DFT results

compound	space group	theory	theoretical bandgap energy [eV]
BaCuSi₂O₆	I4₁/acd, No. 142	HSE06 hybrid DFT	4.2
Rb₃KMg₂H₈	P-3m1, No. 164	r2SCAN meta-GGA	4.4
CsGd2Ag3Te5	Cmcm	HSE06 hybrid DFT	1.6
weberite-type Ba₂U₂O₇	-	HSE06 hybrid DFT	3.5